DFT-PBEsol gives the (001) surface plane of tetragonal Ca<sub>4</sub>In<sub>2</sub>O [I4<sub>1</sub>/amd, tetragonal] (20.5 Å film) a surface energy per unit area of 0.80 J/m2.

r²SCAN+SOC predicts that tetragonal Ti<sub>2</sub>WCu [P4/mmm, tetragonal] has a volume of 15.2 Å3/atom.

WC gives Hg substituting for Ga in LaRh3Ga2 [P6/mmm] (16.7% Hg) a D(E) averaged from about 0.4 eV below to about 0.4 eV above E<sub>F</sub> of 0.532 states/eV per atom.

DFT-HSE06 predicts that the (001) surface of CrPd2Au6 [C2/m] (12.1 Å film) (remark: not the ground state; doubtful: it includes the strain energy of another functional's geometry) has a surface energy per unit area of 1.15 J/m2.

DFT-r2SCAN predicts that the (11-20) surface of Lu2O2Se [P-3m1] (5.6 Å film) has an E<sub>vac</sub> − E<sub>CBM</sub> of 2.41 eV.

DFT-PBEsol predicts that the (110) surface plane of tetragonal Fe<sub>4</sub>Pt<sub>5</sub> [I4/mmm, tetragonal] (5.7 Å film) has a D(E) averaged from about 0.2 eV below to about 0.2 eV above E<sub>F</sub> of 1.009 states/eV per atom, a degree of spin polarisation around E<sub>F</sub> of -55.23 % and a largest atomic spin magnetic moment of 3.172 μB.

HSE06+D3(BJ) predicts that an iodine atom occupying a selenium lattice site (I<sub>Se</sub>) (site 2 of 3) in monoclinic As<sub>2</sub>Se<sub>3</sub> (1 in 24) (remark: doubtful: it includes the strain energy of another functional's geometry) has a ΔE<sub>sub</sub> of 0.53 eV.

DFT-r2SCAN gives the (110) surface plane of cubic BaCd [Pm-3m, cubic] (5.9 Å film) a workfunction of 2.43 eV.

HISS+SOC gives a slab model of the (100) surface of CsHSe (about 10 Å thick (on the ordered crystal's own axes), with Na for the outermost Cs) an IP of 5.87 eV.

DFT-PBEsol gives a carbon atom occupying a nitrogen lattice site (C<sub>N</sub>) (next to 3 In and 3 Sc) in monoclinic ScInN<sub>2</sub> [C2/c, monoclinic] (1 in 16) (remark: doubtful) a net spin magnetization integrated over the cell of 0.252 μB and a largest atomic spin magnetic moment of 0.093 μB.

DFT-HSE06 gives SrMo8C9 [Cc] (middle pair) (remark: doubtful: it includes the strain energy of another functional's geometry) a pair binding energy (negative = bound) of -0.665 eV.

DFT-HSE06 gives orthorhombic NaCdAs [Pnma, orthorhombic] (remark: doubtful: it includes the strain energy of another functional's geometry) a formation energy from the elements of -0.46 eV/atom.

DFT-HSE06 gives a chromium atom occupying an aluminum lattice site (Cr<sub>Al</sub>) in ZnAl<sub>2</sub>O<sub>4</sub> spinel (1 in 8) a lattice parameter a of 8.112 Å, a mean dopant-site bond length (CN = 6) of 1.978 Å and a relative variation of the volume per atom of 1.156 %.

optPBE-vdW predicts that the (110) surface plane of tetragonal MnAlSi [I4mm, tetragonal] (4.2 Å film) has a surface energy per unit area of 1.64 J/m2.

DFT-PBEsol gives a slab model of the (100) surface of FeCo<sub>4</sub>Ge (about 15 Å thick (on the ordered crystal's own axes), with Ir for the outermost Co) a magnetization M of 1.06 μB per atom.

SevenNet-l3i5+D3(BJ) (machine-learned potential) predicts that the (11-20) surface plane of hexagonal CsNiBr<sub>3</sub> [P6<sub>3</sub>/mmc, hexagonal] (14.8 Å film) has a surface energy per unit area of 0.24 J/m2.

optPBE-vdW predicts that the (010) surface plane of triclinic Ag<sub>5</sub>In<sub>2</sub>Sn<sub>2</sub> [P-1, triclinic] (10.1 Å film) (remark: doubtful: it includes the strain energy of another functional's geometry) has a surface energy per unit area of 0.56 J/m2.

r²SCAN+D3(BJ) gives a neutral platinum vacancy (V<sub>Pt</sub>) in orthorhombic Sc<sub>4</sub>PtAu<sub>3</sub> [Pmmm, orthorhombic] (32-atom cell) a D(E) averaged from about 0.4 eV below to about 0.4 eV above E<sub>F</sub> of 0.670 states/eV per atom.

DFT-r2SCAN gives the (110) surface plane of tetragonal TiTa<sub>2</sub> [I4/mmm, tetragonal] (7.0 Å film) a surface energy per unit area of 2.32 J/m2.

HISS predicts that a neutral neptunium vacancy (V<sub>Np</sub>) in tetragonal NpSbTe [P4/nmm, tetragonal] (24-atom cell) (remark: doubtful) has a net spin magnetization integrated over the cell of 26.08 μB.

SevenNet-0 (machine-learned potential) gives orthorhombic HfTi<sub>5</sub>Ga<sub>6</sub> [Immm, orthorhombic] a volume of 16.2 Å3/atom.

PBEsol+D3(BJ) gives tetragonal Au<sub>3</sub>In<sub>4</sub>Sn<sub>2</sub> [I-4m2, tetragonal] (remark: doubtful) a D(E) averaged from about 0.2 eV below to about 0.2 eV above E<sub>F</sub> of 0.326 states/eV per atom.

DFT-PBEsol gives the (100) surface of Fe2Co3Ni2 [C2/m] (7.7 Å film) a calculated E<sub>gap</sub> of 0.00 eV.

DFT-PBEsol gives tetragonal MgBePb<sub>2</sub>P<sub>4</sub> [I-4, tetragonal] a volume of 23.2 Å3/atom.